DFT results

Ta3W2Mo in Cmmm was studied in TM, where its DOS near E_F (about ±0.4 eV) equals 0.783 states/eV per atom.

Within rev-vdW-DF2, Y6Cu4AgAu in I4/mmm is found to have a DOS near E_F (about ±0.4 eV) of 0.726 states/eV per atom.

HfTaTi2O8 in C2/m (+4.5% biaxial strain in the (001) plane, other dimensions held) was studied in DFT-r2SCAN, where its DOS near E_F (about ±0.4 eV) equals 0.214 states/eV per atom, its spin polarisation in the vicinity of the Fermi level equals 94.13 %, its maximum local spin moment equals 0.461 μ_B, its ΔE vs. the undeformed cell equals 71.01 meV per atom and its mean biaxial stress (tension positive) equals 20.66 GPa.

Sn (tin) in Cmcm ((001) in-plane biaxial strain of +1.5%) was studied in DFT (LDA), where its DOS near E_F (about ±0.4 eV) equals 0.130 states/eV per atom.

Within SCAN+rVV10, MoRu4Al3 in Cmmm (Cmmm site ordering, fraction of unlike pairs = 42%) is found to have a DOS near E_F (about ±0.4 eV) of 0.317 states/eV per atom.

Within DFT-r2SCAN, Nb4Ga2BC in P312 is found to have a DOS near E_F (about ±0.4 eV) of 0.358 states/eV per atom and a ΔE relative to the P-31m configuration of -0.327 meV per atom.

Au7Cu2In2 in Immm was studied in DFT-r2SCAN, where its DOS near E_F (about ±0.4 eV) equals 0.301 states/eV per atom.

Sn3Cd3Se2Te4 in Cm was studied in r2SCAN+rVV10, where its DOS near E_F (about ±0.4 eV) equals 0.166 states/eV per atom.

La5Pb2O12 in C2/m was studied in DFT-r2SCAN, where its DOS near E_F (about ±0.4 eV) equals 0.961 states/eV per atom.

Within SG4, HfMo3W2N6 in P3m1 is found to have a DOS near E_F (about ±0.4 eV) of 0.397 states/eV per atom.

Within DFT (LDA), C8H8Sb2Se2 in C2/c (under 3 GPa pressure) is found to have a DOS near E_F (about ±0.4 eV) of 0.177 states/eV per atom.

Co5Al6 in Immm (+1.6% strain along the [100] axis, no transverse cell relaxation) was studied in HSE12s, where its DOS near E_F (about ±0.4 eV) equals 0.249 states/eV per atom, its ΔE vs. the undeformed cell equals 3.427 meV per atom and its longitudinal stress in uniaxial tension (+) or compression (−) equals 5.712 GPa.